crystal	space group	case	method	unit-cell parameter a [angstrom]	c lattice constant [angstrom]	mean dopant–nearest-neighbour distance [angstrom]	relative variation of the volume per atom [%]
trigonal SnSi₅C₃Ge₃	P3m1, no. 156	point defect Al(Si) (site 1 of 5), 20% Al doping	PBE	3.545	18.48	1.989	-0.049